Computed values

At the HSE06 on r²SCAN geometries level, an In atom (bonded to 6 O; 2.84 Å from the defect) at interstitial H (charge -1; as H on metal; nearest metals In at 1.8 Å, Ga at 2.1 Å, Ga at 2.6 Å, Ga at 2.8 Å and Ga at 2.8 Å) in a-InGaZnO$_{4}$ (cooling rate 3 K/ps) (remark: such values missed their lab check, which had only other elements; a learned potential made the glass; usually not the lowest form at this charge; includes a lasting rearrangement of the glass) shows a quadrupole coupling C_Q of ¹¹⁵In of 220 MHz. According to LAK on r²SCAN geometries, an In atom (bonded to 6 O; 3.61 Å from the defect) at interstitial H (charge -1; as H on metal; nearest metals In at 1.9 Å, In at 2.3 Å, In at 2.7 Å, In at 3.2 Å and Ga at 3.4 Å) in a-InGaO (In:Ga = 1:1) (remark: such values missed their lab check, which had only other elements; a learned potential made the glass; usually not the lowest form at this charge) has a quadrupole coupling C_Q of ¹¹⁵In of 168 MHz. At the LAK on r²SCAN geometries level, an In atom (bonded to 6 O; 2.66 Å from the defect) at interstitial H (charge +1; as a hydroxyl; nearest metals In at 2.7 Å, In at 2.7 Å, In at 2.8 Å, In at 3.0 Å and In at 3.1 Å) in amorphous In-Ga-Zn-O (In:Ga:Zn = 4:1:1) (remark: such values missed their lab check, which had only other elements; a learned potential made the glass; the structure isn't a minimum in HSE06; includes a lasting rearrangement of the glass) shows a quadrupole coupling C_Q of ¹¹⁵In of 142 MHz. At the LAK on r²SCAN geometries level, an In atom (bonded to 5 O and 1 H; to 6 O without the defect; 1.96 Å from the defect) at an O vacancy holding two H (charge 0; as two H on metals; the missing O was bonded to 1 In and 3 Zn; nearest metals Zn at 2.1 Å, Zn at 2.1 Å, Zn at 2.3 Å, In at 2.3 Å and Zn at 3.2 Å) in a-InZnO (In:Zn = 1:3) (remark: such values missed their lab check, which had only other elements; a learned potential made the glass) shows a quadrupole coupling C_Q of ¹¹⁵In of 135 MHz.